First-principles data

- Sr4TiSnO8 (C2/m): MACE-MPA-0 (machine-learned potential) compression modulus 116 GPa
- Cs6OS2 (P-3m1): r2SCAN mass density 4.410 g/cm³, average nearest-neighbor distance 2.990 Å, unit-cell parameter a 7.983 Å, c-axis lattice parameter 5.987 Å, average S-site bond length (12 nearest neighbors) 3.845 Å
- KAgCaSeS (P-1): PBEsol aggregate shear-wave velocity VS 1.596 km s⁻¹, Debye temperature from elastic constants 172.0 K
- Co₂P₂Ta (P-3m1, no. 164): PBEsol enthalpy of formation -0.77 eV atom⁻¹
- Pb₃S₃Se₂Sn₂ (R3m, no. 160), under 2 GPa pressure: r2SCAN lowest zone-center optical phonon frequency (negative if imaginary) 29.10 cm-1
- SnAgGe (F-43m), on the lattice of SnPtGe: HSE12s (remark: doubtful) mean carrier speed at the Fermi energy 10.19 10⁵ m/s
- HgMg₆Se₃Te₄ (R3m, no. 160): r2SCAN mass density 4.218 g/cm³, average nearest-neighbor distance 2.680 Å, unit-cell parameter a 4.429 Å, c-axis lattice parameter 76.03 Å, average Mg-site bond length (4 nearest neighbors) 2.710 Å
- CaYSe2 (P4/mmm): SCAN+rVV10 enthalpy of formation -2.13 eV atom⁻¹
- Mo₂Nb₂SSe₇ (P3m1, no. 156): r²SCAN+rVV10 lowest zone-center optical phonon frequency (negative if imaginary) 15.45 cm-1
- Heusler AlCo₂Nb, shear strain of +3% between the [001] and [110] directions: r²SCAN+rVV10 net magnetization 0.50 μB per atom; vs measured: unstrained AlCo2Nb (Fm-3m): saturation moment per atom = 0.338 μB (at 4.2 or 5 K)
- AlNbO4 (I-4m2), +2% biaxial strain in the (001) plane: r2SCAN (remark: without LO-TO splitting) highest phonon wavenumber at q = 0 (without LO–TO splitting) 657 cm-1
- I₆RhTlZn (P312, no. 149): r2SCAN V/N 37.8 Å³/atom